DFT results

Q: What does LDA give for wurtzite GaN containing 33.3 at.% scandium relative to total cations ((0001)-oriented film at +2% biaxial strain, single Ga32Sc16N48 special quasirandom structure, monodomain) (remark: not checked against measurements)?
A: The piezoelectric stress coefficient e33 is 2.63 C m⁻², the piezoelectric stress coefficient e31 is -0.51 C m⁻², the piezoelectric stress coefficient e15 is -0.17 C m⁻² and the piezoelectric modulus e31,f of a laterally clamped film is -2.25 C m⁻².

Task: estimate the PBE0-D3(BJ) result for the gas-phase reaction SeH(NMe2) → SeH + NMe2.
Answer: interatomic distance from selenium to the nitrogen atom of the leaving ligand in the reactant 1.839 Å, total Wiberg-Mayer bond order to the leaving ligand 0.97, relaxed force constant (1/compliance constant) of the scissile bond 288 N/m, Q_Bader(L), L = leaving ligand, reactant geometry -0.31 e and vertical electronic dissociation energy (unrelaxed fragments) 221 kJ/mol

Q: What does CCSD(T)//ωB97X-D3(BJ) give for the gas-phase dissociative ionization e⁻ + AlH3(SMe2) → AlH3 + Me2S⁺ + 2 e⁻ (remark: not checked against measurements)?
A: The Eth (thermochemical, 0 K) is 9.53 eV.

Q: What does r2SCAN+rVV10 give for one K atom on free-standing pristine monolayer 1T-ZrS2 (at the transition state for passing through)?
A: The distance of the atom from the monolayer mid-plane is 0.43 Å, the net Bader charge of K is 0.74 e, the Hirshfeld spin moment of K is 0.00 μ_B, the total magnetization is 1 μ_B, the nearest-neighbor K–Zr distance is 2.73 Å and the nearest-neighbor K–S distance is 2.75 Å.

Task: estimate the HSE06 result for V_O near the a-Al2O3/a-In3GaZn2O8 interface (3.9 Å from interface 1 in a-In3GaZn2O8, coordinated by 1 Ga, 2 In and 1 Zn) (remark: one site in one model).
Answer: M_tot (spin) for charge state 0 0.00 μ_B and closest In–In distance across the vacancy at charge 0 2.80 Å

Task: estimate the ωB97M-V//ωB97X-D3(BJ) result for gaseous Mo(EtCp)2 (name: bis(ethylcyclopentadienyl)molybdenum) (remark: the singlet is spin-contaminated, so the true gap is probably about twice this).
Answer: singlet–triplet electronic energy gap (ES − ET) 0.26 eV

Task: estimate the HSE06 result for the N(O)–Li(i) center in monoclinic HfO2 (charge-state-specific ground-state geometry) (remark: not checked against measurements).
Answer: relaxation volume ΔV_rel of the 0 charge state 4.1 Å^3, slope of the defect formation energy versus biaxial strain in the (001) plane (tensile positive) for charge state 0 -75 meV/% and strain derivative of the defect formation energy under uniaxial tension along [100], charge state 0 -53 meV/%

Q: What does HSE06 on r2SCAN geometries give for an O atom (bonded to 3 In and 1 Zn; 3.58 Å from the defect) at interstitial H (charge -1; as a hydroxyl; nearest metals In at 2.6 Å, In at 2.6 Å, Zn at 2.7 Å, In at 2.7 Å and In at 2.9 Å) in amorphous In-Zn-O with In:Zn = 1:1 (remark: such values missed their lab check; a learned potential made the glass; it may ionize in a larger cell; metals trap two of the electrons, and in HSE06 such forms are almost never as stable as charge +1)?
A: The ¹⁷O quadrupole coupling constant (C_Q) is -1.22 MHz.

Q: What does r2SCAN+rVV10//rev-vdW-DF2 give for the dissociation step N2(ad) → 2 N(ad) on tetragonal MoSi2(112) with Si termination and 9.7 × 10¹⁴ preadsorbed N atoms per cm² (slab area 1.24 × 10⁻¹⁴ cm² per cell) (remark: the same calculation in rev-vdW-DF2 missed its lab check on clean surfaces' barriers; the layer has a lower arrangement that the search missed; the surface itself rearranges; may include a further rebuilding of the surface)?
A: The ETS relative to the gas-phase reactant is 0.41 eV and the ΔEa,app (covered − clean), with gas-phase reference states is -0.53 eV.

Q: What does PBE0-D3(BJ)//ωB97X-D3(BJ) give for the gas-phase ion-pair formation e⁻ + RhMeF2 → RhF2⁻ + CH3⁺ + e⁻ (remark: not checked against measurements)?
A: The Eth (thermochemical, 0 K) is 9.40 eV.

Task: estimate the LC-ωPBE-D3(BJ)/SMD//B3LYP-D4 with no outer waters result for the aqueous conversion of [BiCl5(H2O)]²⁻ (octahedral, singlet) to [BiCl5]²⁻ (square pyramidal, singlet) (equation balanced using liquid H2O) (remark: not checked against measurements).
Answer: standard free energy change ΔG° at 25 °C -7.0 kJ/mol

Task: estimate the transition-state theory on r2SCAN+rVV10 result for the reaction Ta(NMe2)5 → Ta(NMe2)4* + NMe2* (Ta(NMe2)5 = pentakis(dimethylamido)tantalum) on bare W(110) (1.13 nm² cell, gas at 10 Pa) (remark: this method missed its lab check on sticking probabilities; the adsorbed molecule has a nearly broken bond).
Answer: base-10 logarithm of the per-site net rate in s⁻¹ at 150 °C, assuming no competing reactions 4.1, base-10 logarithm of the per-site net rate in s⁻¹ at 250 °C, assuming no competing reactions 4.1, base-10 logarithm of the per-site net rate in s⁻¹ at 350 °C, assuming no competing reactions 4.0 and base-10 logarithm of the per-site net rate in s⁻¹ at 450 °C, assuming no competing reactions 4.0